Computed values

1. RbPdAuCl4 [P-1, no. 2]: r2SCAN+rVV10 crystal density 4.70 g cm⁻³, energy above the lowest-energy combination of other phases 60 meV atom⁻¹, E_coh 3.10 eV/atom, DOS at EF 0.07 per eV per atom
2. K3CuCoO4 [P-1]: r2SCAN magnetic moment per atom 0.00 μ_B/atom
3. TlCu2InS4 [I-4]: r2SCAN mean atomic volume 21.7 Å³/atom
4. Fe4CoRhIr2 [R-3m, no. 166]: r2SCAN calculated electronic band gap 0.00 eV
5. CsMn2F6 [Fd-3m]: r2SCAN+U largest local moment 3.87 μ_B, magnetisation μ0M 0.71 T, magnitude of the spin polarisation of the Fermi-level density of states 100 %
6. Ni3Pd3In2Si [P-62m, no. 189]: r2SCAN G 30 GPa, Young's modulus of elasticity 84 GPa
7. Ruddlesden-Popper SrLa2Al2O7: r2SCAN mean atomic volume 12.1 Å³/atom
8. Ba2SrSi3O9 [C2/c, no. 15]: r2SCAN crystal density 3.99 g cm⁻³, energy above the lowest-energy combination of other phases 9 meV atom⁻¹, E_coh 6.27 eV/atom
9. NaTaS3 [Cmcm, no. 63]: rev-vdW-DF2 magnetic moment per atom 0.00 μ_B/atom
10. AgTeAt [P41]: r2SCAN crystal density 6.77 g cm⁻³
11. In2P2O7 [R-3]: r2SCAN+U heat of formation -2.16 eV/atom
12. CsAgMnO3 [Pbcm]: r2SCAN+U mean atomic volume 17.1 Å³/atom